Formula	Space group	System	Functional	Lowest E_f(Ca_Cd + Cd_Ca) [eV]
trigonal CaCd2As2	P-3m1	elements: Ca and Cd	DFT-r2SCAN	1.62